Compound  System  Functional  Remark  Vibration frequency of the softest of the three bromine modes in a static host [1/cm]  Middle of the three Br normal-mode frequencies in a rigid host [1/cm]  Br vibrational frequency (frozen host, highest of three modes) [1/cm]
single Br atom inserted into amorphous Ti₃₇Al₂₇C₃₆  in one cell, at the most stable site, with nearby atoms Al 2.51, Ti 2.62, Ti 2.66, Ti 2.74 Å away  DFT (r2SCAN)  a most stable site has a host atom moved to another place, and a lower one may have been missed; a learned potential made the glass  131  159  184